compound, symmetry, system, functional, lattice parameter a [Å], calculated density [g/cm^3], average distance from each atom to its closest neighbor [Å], d_min(Ag–first shell) [Å], longest Ag bond length in the first coordination shell [Å], volume change [%], expt.
cubic silver (Ag), Fm-3m, at 4.5 GPa, DFT-PBEsol, 4.005, 11.15, 2.832, 2.832, 2.832, -3.381, "Ag (Fm-3m) at ambient pressure: density = 10.49 g/cm³ (at STP); Ag (fcc, Fm-3m) at ambient pressure: a = 4.086 Å (298 K)"